{"formula": "ZnPbS2", "sg": "No. 122", "xc": "GW (G0W0 from r²SCAN)", "theoretical bandgap [eV]": 1.91}
{"formula": "RuScNaH6", "sg": "No. 216", "case": "same cell size and shape as NaLaRuH6", "xc": "PBEsol+U+SOC", "effective mass of electrons [m_e]": 1.02}
{"formula": "SeOCl2", "sg": "P21/m", "case": "at 0.5 GPa", "xc": "r²SCAN+D3(BJ)", "d_max from Se to its first coordination shell [angstrom]": 1.610, "relative change in volume ΔV/V0 [%]": -4.232}
{"formula": "VNbTaO6", "sg": "P42nm", "xc": "SevenNet-l3i5 (machine-learned potential)", "remark": "not the ground state", "bulk modulus B [GPa]": 191}
{"formula": "Ga2BN3", "sg": "No. 44", "xc": "BLYP", "theoretical bandgap [eV]": 2.86}
{"formula": "Rh2SrSiGe", "sg": "No. 129", "xc": "HSE06", "θD from elastic constants [K]": 312.8}
{"formula": "TiRhCoPb", "sg": "R3m", "xc": "MS1", "remark": "doubtful: it includes the strain energy of another functional's geometry", "enthalpy of formation [eV per atom]": -0.38}
{"formula": "HfPbSe3", "sg": "No. 38", "xc": "r2SCAN", "enthalpy of formation [eV per atom]": -1.00}